Calculations on Sn2GeTe2Se2 in C2/m, No. 12 with optPBE-vdW yield an energy of formation of -0.23 eV/atom.

Calculations on NbRhAu in I4mm, No. 107 with DFT (r2SCAN) yield a volume of 16.4 Å³/atom.

Calculations on a 2D sheet of TaPtSe5 in Cmcm, No. 63 (1-layer-thick film) with rev-vdW-DF2 (remark: doubtful) yield a density of states within about 0.2 eV of the Fermi level of 0.256 states/eV per atom.

Experiment gives La3NbO7 (phase not stated) a band gap of 3.9 eV (powder). With r²SCAN0, we obtain for La3NbO7 in Cmcm a computed widest gap near the Fermi level of 5.388 eV and a computed gap between filled and empty levels of 5.388 eV.